1. AgCu3S5 (#160): r2SCAN+rVV10 formation energy -0.18 eV/atom
2. LaSb3F12 (#8): r2SCAN+D3 volume 15.6 Å³/atom
3. YPdGa2 (#63): GGA-PBE formation energy -0.81 eV/atom
4. Bi2O2IBr (P4mm): r2SCAN+rVV10 density 7.99 g/cm³, energy above competing phases 4 meV/atom, cohesive energy 3.48 eV/atom
5. Ta3Mo5B7 (#25): GGA-PBE density 10.75 g/cm³, energy above competing phases 54 meV/atom, cohesive energy 7.21 eV/atom, states at Fermi level 0.33 per eV per atom
6. NaSr2TcO6 (#14): DD-r2SCANH with spin-orbit coupling excess of the least direct gap over the band gap by DD-r2SCANH 0.10 eV
7. Pd2AuBi (#225): r²SCAN formation energy -0.19 eV/atom
8. molybdenum sulfoselenide (MoSeS) (#166): r2SCAN+D4 formation energy -0.87 eV/atom
9. Nb4MoOs3 (#229): GGA-PBE magnetic moment 0.00 μB/atom
10. Ta3Co2Si2Te2 (#160): r2SCAN+rVV10 formation energy -0.42 eV/atom
11. MnAlSi (I4mm): r²SCAN density 5.13 g/cm³, cohesive energy 4.12 eV/atom
12. RbFeCl4 (R-3m): r2SCAN+U+rVV10 largest atomic moment 3.94 μB, magnetisation 0.00 T, lead of parallel spins over the best other order -207.3 meV per magnetic atom
13. magnesium fluoroborate (Mg(BF4)2) (#164): vdW-DF-cx formation energy -3.10 eV/atom
14. chalcopyrite zinc tin diphosphide: r²SCAN magnetic moment 0.00 μB/atom
15. BiCrO3 (Pna21): r2SCAN+U magnetic moment 0.00 μB/atom [measured: BiCrO3 (C2/c): saturation moment per atom 0.01 μB (in a saturating field, approximate weak net moment of antiferromagnet, below 120 K)]
16. V2O3F (#63): r2SCAN+U+rVV10 fit to orders Curie-Weiss temperature by the fit to orders 89 K [measured: V2O3F (rutile, P42/mnm): Curie-Weiss temperature -70 K]
17. LiCrTiO4 (Imma): r2SCAN+U density 3.94 g/cm³, energy above competing phases -6 meV/atom
18. V4SeS7 (P63mc): r2SCAN+rVV10 density 3.87 g/cm³, energy above competing phases 34 meV/atom, cohesive energy 4.69 eV/atom
19. (1 0 3)-oriented HfCu2Si2 surface (#139): r²SCAN work function 4.48 eV
20. MgMn2Ti3O8 (#166): r²SCAN formation energy -2.86 eV/atom
21. Zr2RhH4 (#140): r²SCAN magnetic moment 0.00 μB/atom
22. Be7Se4S3 (#173): a fit to the RPA's screening (on r2SCAN's bands) inverse range of the screening 1.30 Å⁻¹
23. RbBaNbO4 (#164): GGA-PBE volume 20.4 Å³/atom
24. tetragonal CsPb2Cl5 (I4/mcm): HSE calculated least direct gap 4.95 eV